First-principles data

tantalum (Im-3m), substitutional sodium impurity; r2SCAN; Bader charge on Na: 0.70 e; magnetic moment on the Na atom: 0.0 Bohr magnetons; relaxation volume: 3.3 Å^3; minimum Na-Ta distance: 2.94 Å
amorphous In-Ga-O with In:Ga = 1:2, O atom (bonded to 1 In and 2 Ga at 1.81 to 2.15 Å), defect-free, quenched sample 1; HSE06 on r2SCAN geometries (remark: such values missed their lab check; a learned potential made the glass); ¹⁷O quadrupolar coupling constant C_Q: 5.60 MHz
isolated Rh atom on substrate-free 1H-MoSe2 single layer with a through-thickness Se divacancy, one Se atom missing from each face at the same lateral site; RPBE on r2SCAN+rVV10 geometries (remark: not checked against measurements; the saddle is unconfirmed; leaving the opening costs more); energy barrier for passing through the monolayer from the landing site: 1.68 eV
Si(100)-(2×1) with the dangling bond of every dimer atom saturated by one H, Ga atom (in C2H6Ga; bonded to 2 C, and to Si of the surface) of reacted GaMe3 (split into C2H6Ga (on Si) and CH3 (on Si)), coverage 0.85 per nm²; HSE06 ΔSCF on r2SCAN+rVV10 geometries (remark: not checked against measurements; other products may be lower); shift in gallium 2p3/2 core-electron binding energy (ΔCEBE) from Ga bonded to 3 C in the free Ga(CH₃)₃ molecule: -1.18 eV
bare Ru(0001), reaction AlMe2(OiPr) → AlMe(OiPr)* + Me* (AlMe2(OiPr) = isopropoxodimethylaluminium) at a full inhibitor layer of acetylacetone (enol) (bound by Hacac → C5H7O2* + ½ H2; 2.5 per nm²), 1.57 nm² cell, gas at 10 Pa; transition-state theory on optB88-vdW//r2SCAN+rVV10 (remark: not checked against measurements; the inhibitors move aside, over an unknown barrier; the product can fall back, so it assumes a further step that takes 1 s; with estimated vibrations); log10(net TOF / s⁻¹) at 150 °C, without competing reactions: -6.0; log10(net TOF / s⁻¹) at 250 °C, without competing reactions: -5.9; log10(net TOF / s⁻¹) at 350 °C, without competing reactions: -7.4
gas-phase reaction La(acnac)3 → La(acnac)2 + acnac, acnac: 4-methylamino-3-penten-2-onato; a collision-limit estimate on ωB97M(2)//PBE0-D3(BJ) (remark: not checked against measurements; the functionals disagree widely); log10 of an upper bound on the high-pressure rate constant in s⁻¹ at 200 °C: -33.3; log10 of an upper bound on the high-pressure rate constant in s⁻¹ at 300 °C: -23.9; log10 of an upper bound on the high-pressure rate constant in s⁻¹ at 400 °C: -17.2
dissociation of adsorbed SiClF3 into adsorbed SiF3 and adsorbed Cl on the Si-terminated (021) surface of C49-TiSi2 (indexed with a < c < b); rev-vdW-DF2 (remark: the saddle is mainly another motion than the bond's breaking); Si-Cl separation at the saddle point for the dissociating bond: 2.08 Å; ν_imag of the transition state (magnitude, slab frozen): 60 cm-1; Bader charge on the adsorbate in the transition state (net): -0.34 e; ZPE difference between transition state and initial state: -0.03 eV
reaction intermediate of GaF3 + Al(CH3)2Cl → GaClF2 + Al(CH3)2F (ligand exchange, gas phase), singlet, with both the old and the new bonds; ωB97X-D3(BJ); ΔS with respect to the free reactants at 298 K and 1 bar: -168.6 J/(mol K); sum of Hirshfeld atomic charges Σq over the fragment from reactant 1: -0.12 e
diamond(111) with each topmost C atom bonded to one H atom, band of the Mo-Cl stretch of Cl bonded to Mo (mixed with the skeletal bend at Mo bonded to C, Cl and two O; one mode per cell) at the reacting site after the step C-H* + MoO2Cl2 → C-MoO2Cl* + HCl, 0.9 nm² cell; r2SCAN+rVV10 (remark: the product may have lower forms); ω_harm: 417 cm-1; harmonic frequency ω of the deuterated analog (D for H): 417 cm-1
free pair of neutral cobalt and barium atoms, lowest electronic state found, the interaction energy over the bare nuclei's repulsion; scalar-relativistic r2SCAN (remark: not checked against measurements; r2SCAN's free Co atom has a configuration that isn't the lowest in CCSD(T)); ratio of the interatomic potential to the unscreened nuclear Coulomb repulsion at 1.6 Å: 0.000347; ratio of the interatomic potential to the unscreened nuclear Coulomb repulsion at 1.8 Å: 3.8e-06; ratio of the interatomic potential to the unscreened nuclear Coulomb repulsion at 2 Å: -0.000107; ratio of the interatomic potential to the unscreened nuclear Coulomb repulsion at 2.2 Å: -0.000185
oxidation of the Ge–Si bond in the SiGe cluster model GeH(OH)2-SiH3 by H2O2 in aqueous solution, 3 further explicit waters, etchant at 1 mol/L, multistep oxidation; ωB97M-V/C-PCM//B3LYP-D4 (remark: this method missed its lab check; the change with temperature is unreliable; ωB97M-V's barriers for Ge and SiGe are far above those from measured etch rates); log10 of the pseudo-first-order Eyring rate constant per bond in s⁻¹ at 80 °C and 1 mol/L etchant: -1.6
N(CH3)2* dissociation into CH3NCH2* + H* on ScSi(010) (Sc/Si termination, c < a < b setting); harmonic transition-state theory on rev-vdW-DF2 (remark: this method missed its lab check on barriers); decadic logarithm of the forward rate coefficient in s⁻¹ at 200 °C: 4.3; decadic logarithm of the forward rate coefficient in s⁻¹ at 300 °C: 5.8; decadic logarithm of the forward rate coefficient in s⁻¹ at 400 °C: 6.9
In-Ga-Zn oxide (amorphous, 5:1:3 metal atomic ratio), O atom (bonded to 1 In, 2 Ga and 1 Zn; 2.63 Å from the defect) at an O vacancy holding one H (charge +1; as H on metal; the missing O was bonded to 3 In and 1 Zn; nearest metals Zn at 1.8 Å, In at 2.2 Å, In at 2.3 Å, In at 2.5 Å and In at 3.6 Å); r2SCAN (remark: not checked against measurements; a learned potential made the glass; without the cell's charged background, about 0.2 eV higher per unit of positive charge; with the core hole its sign may differ); initial-state O 1s core-level shift (CLS) from the mean O binding energy in the defect-free film: 1.14 eV; O 1s binding energy shift in the initial-state approximation, relative to the same atom without the defect: 0.37 eV
Mo3Al (Pm-3n), fluorine in an interstitial position, under 1 bar each of HF and H2, if no compound forms; r2SCAN+rVV10 on rescaled r2SCAN geometries (remark: not checked against measurements); log10 of the fluorine solubility (atoms per host atom) at 100 °C: -55.8; log10 of the fluorine solubility (atoms per host atom) at 400 °C: -32.9; log10 of the fluorine solubility (atoms per host atom) at 800 °C: -22.1
F on O's site in amorphous In-Ga oxide (In:Ga = 1:1), at an O site originally bonded to Ga at 1.82 Å, In at 2.03 Å, Ga at 2.11 Å, Fermi level at the conduction band minimum, against ½F2 and ½O2; r2SCAN (remark: a learned potential made the glass; not checked against measurements; one site in one model); formation energy of the defect in the +1 charge state: -1.08 eV
an isolated pair of neutral As and Ag atoms, lowest electronic state found, relative to the separate atoms; scalar-relativistic LDA (remark: not checked against measurements); two-body interaction energy at 0.8 Å separation: 444.6 eV; two-body interaction energy at 0.9 Å separation: 278.1 eV; two-body interaction energy at 1 Å separation: 171.7 eV; two-body interaction energy at 1.1 Å separation: 105.4 eV; two-body interaction energy at 1.2 Å separation: 64.72 eV; two-body interaction energy at 1.3 Å separation: 39.73 eV
NiCl2(10-14) with an extra NiCl2 formula unit, reaction Ni* + 2 Cl* + 2 Hacac(g) → Ni(acac)2(g) + 2 HCl(g) at the added Ni atom (originally bonded to 4 Cl), 1.44 nm² cell; RPBE//r2SCAN+rVV10 (remark: r2SCAN+rVV10 missed its lab check on which materials etch; another spin state is close in energy; its electronic state is in doubt); net reaction energy per atom removed: -0.09 eV
the gas-phase ion-pair formation e⁻ + TeMe(NCO) → TeMe⁺ + NCO⁻ + e⁻; r2SCAN-D4//ωB97X-D3(BJ) (remark: not checked against measurements); thermodynamic threshold (T = 0 K): 7.42 eV
the reaction N2H4* → NH2NH* + H* on Ir(111) precovered with 1.2 (MeCp) per nm², 1.61 nm² cell; optB88-vdW//rev-vdW-DF2 (remark: not checked against measurements); reaction energy E_rxn, non-interacting separate adsorbates: -0.14 eV
gas-phase dissociative electron attachment e⁻ + PCl2(NEt2) → PCl2 + NEt2⁻; ωB97M-V//ωB97X-D3(BJ) (remark: not checked against measurements); thermodynamic threshold (T = 0 K): 2.46 eV
clean Rh(111), C atom (bonded to 3 H and B, and to Rh of the surface; one of 3 alike) of intact adsorbed BMe3, coverage 1.01 per nm²; PBEsol ΔSCF on r2SCAN+rVV10 geometries (remark: its lab check passed, but had no case like this); C 1s core-electron binding energy (CEBE) from EF on a scale anchored to one measured line: 283.60 eV
hydroxylated α-Al2O3(0001), with 15.3 bridging OH per nm², F atom (in F3Mo; bonded to Mo; accepting an H bond from O; one of 3 alike) of the adsorbed product of the step O-H* + (O)2MoF4* → (O)3MoF3* + HF (earlier: MoF6 binds at O-H and loses F as HF, then the grafted group loses F as HF to another O-H), coverage 0.73 per nm²; PBEsol ΔSCF on r2SCAN+rVV10 geometries (remark: not checked against measurements; the product may have lower forms); F 1s CLS vs. Mo-bonded F in gas-phase MoF6: -4.89 eV
InP(110) surface carrying 12.2 adsorbed hydrogen atoms per nm², with no adsorbates beforehand, 1.47 nm² cell; HSE06//r2SCAN+rVV10 (remark: a rebuilt layer, which a real surface needn't reach; r2SCAN+rVV10 missed its lab check on level shifts); energy of the highest occupied electronic state in the slab's upper half, with the vacuum level at zero: -5.42 eV; vacuum-referenced CBM projected on the upper half of the slab: -2.76 eV
polar o-phase HfO2 with Ce on 12.5% of cation sites, the dopants occupying neighbouring cation planes one after another, perpendicular to the Pca2_1 c axis, stress-free, Hf28Ce4O64 cell, uniform polarization reversal through the tetragonal structure; HSE06 on r2SCAN+rVV10 geometries (remark: not checked against measurements); ferroelectric switching barrier: 50.4 meV per formula unit
α-cristobalite SiO2(101) with 4.9 NH2 per nm², band of the scissor of NH2 bonded to Si (one mode per cell) at the reacting site after the step N-H* + Hf(NEtMe)4 → N-Hf(NEtMe)3* + HNEtMe, 1.6 nm² cell; rev-vdW-DF2 (remark: such values missed their lab check in r2SCAN+rVV10; one of several forms of this termination; the product may have lower forms); ω_harm: 1524 cm-1
MoCl5_ads → MoCl4_ads + Cl_ads on silicon-terminated tetragonal MoSi2(112); optB88-vdW//rev-vdW-DF2 (remark: the same calculation in rev-vdW-DF2 missed its lab check); activation barrier relative to the adsorbed reactant: 0.01 eV; energy of the activated complex relative to the reactant in the gas phase: -3.44 eV
ZnF2 surface with (110) orientation, reaction Zn* + 2 F* + 2 HCl(g) → Zn vacancy + ZnCl2(g) + 2 HF(g) at a top Zn atom (originally bonded to 5 F), 1.65 nm² cell; rev-vdW-DF2//r2SCAN+rVV10 (remark: r2SCAN+rVV10 missed its lab check on which materials etch); net reaction energy per atom removed: 1.88 eV
stack of α-In2Se3-type In2S3 (fourfold side down), α-In2Se3-type In2S3 (fourfold side up) and α-In2Se3-type In2S3 (fourfold side up) (bottom to top) in AbBcA BaCcB CbAaC stacking, sites lettered from the bottom, anions in capitals; optB86b-vdW (remark: not checked against measurements; rough, as the gap is nearly or fully closed); change in average atomic-site electrostatic potential from layer 1 to layer 2 (numbered from the bottom up): -76.3 mV; change in average atomic-site electrostatic potential from layer 2 to layer 3 (numbered from the bottom up): 1144.2 mV
clean W(110), surface W atom (bonded to H and 10 W; level with the adsorbate-free surface's top heavy atom; one of 2 alike) beside reacted trisilylamine (split into H8NSi3 (on W) and H (on W)), coverage 0.88 per nm²; RPBE ΔSCF on r2SCAN+rVV10 geometries (remark: its lab check passed, but had no case like this; other products may be lower); W 4f7/2 core-electron binding energy (CEBE) from EF on a scale anchored to one measured line: 31.21 eV; EB(W 4f7/2) − EB(substrate W 4f7/2): -0.18 eV
perovskite SrTiO3 with 6 Sn for Ti in 8 formula units, one quasi-random cell, stress-free, space group P21; DD-PBE0 on r2SCAN+rVV10 geometries (remark: not checked against measurements); computed E_gap: 4.7 eV
2,2,6,6-tetramethyl-3,5-heptanedione (enol) adsorbed on TiN(111), with a full layer of O in the places of the next N, coverage 0.68 per nm², intact; r2SCAN+rVV10 (remark: an idealized termination; a bond of the surface opens); adsorption-induced deformation energy of the surface: 1.50 eV; deformation energy of the adsorbate: 0.35 eV; interaction energy of the strained adsorbate and surface in the distortion/interaction analysis: -3.21 eV; dispersion component of the adsorption energy from the nonlocal correlation functional: -0.61 eV
reaction Al(N(CH3)2)(hfac)* → Al(N(CH3)2)* + hfac* on Al-terminated θ-CuAl2(001), hfac: hexafluoroacetylacetonate; rev-vdW-DF2 (remark: this method missed its lab check; the barrier may be too low, as DFT didn't follow the whole path; the barrier may be far too high, as the path may not begin at the reactant's lowest pose); activation barrier relative to the adsorbed reactant: 1.02 eV